Computed values

We ran r2SCAN+rVV10 on Mg10ZnO11HF [R-3m] and found that its minimum splitting between the top two valence bands near the VBM is 0.00 eV, its effective hole mass mh* along the direction of smallest mass is 2.26 m_0, its energy separation between the VBM and the opposite-spin valence band edge is 0.00 eV and its energy separation to the next band at the valence band maximum is 0.00 eV.